With PBE0-D3(BJ), we obtain for gaseous TaI3 a dipole moment of 1.05 D, a HOMO energy of -5.64 eV, a computed HOMO-LUMO gap of 2.37 eV, a zero-point energy of 4.2 kJ/mol, a standard entropy at 298 K of 410 J/(mol K) and a harmonic wavenumber of the strongest infrared band of 199 cm-1.
With ωB97X-D3(BJ), we obtain for gaseous Ru(OC6H5)Cp a dipole moment of 2.66 D.
With ωB97M-V without VV10//ωB97X-D3(BJ), we obtain for gaseous GeH2Me (name: dihydrido(methyl)germanium) a dipole moment of 0.80 D.
With ωB97M-V without VV10//ωB97X-D3(BJ), we obtain for gaseous RuF(CO)2 (name: dicarbonylfluororuthenium) a dipole moment of 1.97 D.
Calculations on gaseous Ir(C5Me5) (name: (pentamethylcyclopentadienyl)iridium) with ωB97M-V without VV10//ωB97X-D3(BJ) (remark: a ground state's spin is unsure) yield a dipole moment of 2.17 D.
With scalar-relativistic r2SCAN, we obtain for a two-atom system of uncharged H and Ar in free space (lowest-energy state found, μ > 0 for Ar(δ+) polarity) a dipole moment (0.05 Å apart) of 0.56 D, a dipole moment (0.07 Å apart) of 0.93 D, a dipole moment (0.1 Å apart) of 1.28 D, a dipole moment (0.125 Å apart) of 1.36 D, a dipole moment (0.15 Å apart) of 1.33 D and a dipole moment (0.2 Å apart) of 1.23 D.
Calculations on gaseous In(NEtMe)3 (name: tris(ethylmethylamido)indium) with ωB97M-V without VV10//ωB97X-D3(BJ) yield a dipole moment of 0.92 D.
With scalar-relativistic r2SCAN, we obtain for a two-atom system of uncharged Cr and Se in free space (lowest-energy state found, μ > 0 for Se(δ+) polarity) a dipole moment (0.25 Å apart) of 0.26 D, a dipole moment (0.3 Å apart) of 0.64 D, a dipole moment (0.35 Å apart) of 2.06 D, a dipole moment (0.4 Å apart) of -0.05 D, a dipole moment (0.45 Å apart) of 0.20 D and a dipole moment (0.5 Å apart) of 0.63 D.
Calculations on gaseous [Li(NEtMe)]2 with PBE0-D3(BJ) yield a dipole moment of 0.00 D, a HOMO energy of -4.99 eV, a computed HOMO-LUMO gap of 4.41 eV, a zero-point energy of 578.7 kJ/mol, a standard entropy at 298 K of 472 J/(mol K) and a harmonic wavenumber of the strongest infrared band of 2885 cm-1.
Calculations on gaseous TaH5 with PBE0-D3(BJ) yield a dipole moment of 1.72 D, a HOMO energy of -8.74 eV, a computed HOMO-LUMO gap of 5.83 eV, a zero-point energy of 83.4 kJ/mol, a standard entropy at 298 K of 261 J/(mol K) and a harmonic wavenumber of the strongest infrared band of 1911 cm-1.
With scalar-relativistic r2SCAN, we obtain for a two-atom system of uncharged S and Ar in free space (lowest-energy state found, μ > 0 for Ar(δ+) polarity) a dipole moment (0.45 Å apart) of 0.40 D, a dipole moment (0.5 Å apart) of 0.42 D, a dipole moment (0.6 Å apart) of 0.63 D, a dipole moment (0.7 Å apart) of 2.15 D, a dipole moment (0.8 Å apart) of 1.57 D and a dipole moment (0.9 Å apart) of 1.73 D.
With ωB97M-V without VV10//ωB97X-D3(BJ), we obtain for gaseous c-Si5H10 (name: cyclopentasilane) a dipole moment of 0.10 D and a mean static electronic polarizability of 22.3 Å³.
Calculations on gaseous [MnBr2]2 with PBE0-D3(BJ) (remark: a ground state's spin is unsure) yield a dipole moment of 0.00 D, a HOMO energy of -7.87 eV, a computed HOMO-LUMO gap of 5.33 eV, a zero-point energy of 10.4 kJ/mol, a standard entropy at 298 K of 457 J/(mol K) and a harmonic wavenumber of the strongest infrared band of 327 cm-1.
With scalar-relativistic r2SCAN, we obtain for a two-atom system of uncharged Cl and V in free space (lowest-energy state found, μ > 0 for V(δ+) polarity) a dipole moment (0.5 Å apart) of 2.91 D, a dipole moment (0.6 Å apart) of 0.14 D, a dipole moment (0.7 Å apart) of 0.85 D, a dipole moment (0.8 Å apart) of 1.81 D, a dipole moment (0.9 Å apart) of 2.17 D and a dipole moment (1 Å apart) of 1.69 D.
With scalar-relativistic r2SCAN, we obtain for a two-atom system of uncharged Zn and Lu in free space (lowest-energy state found, μ > 0 for Lu(δ+) polarity) a dipole moment (2.4 Å apart) of 0.59 D, a dipole moment (2.6 Å apart) of 0.74 D and a dipole moment (2.8 Å apart) of 0.86 D.
With ωB97X-D3(BJ), we obtain for gaseous Nb(CH3)I4 a dipole moment of 0.68 D.